Simulation summary

Compound, System, Functional, Remark, "Trap energy E_T − E_V for the +1/-1 transition, with E_V of 4H-SiC [eV]"
interstitial H near the interface of nitrided SiO2 on 4H-SiC(11-20), "5.3 Å into the 4H-SiC from interface 2, bonded to 1 C + 1 Si at charge +1, bonded to 4 Si at charge -1", HISS, one site in one model; its depth differs with its charge; the same calculation in HSE06 missed its lab check, 2.17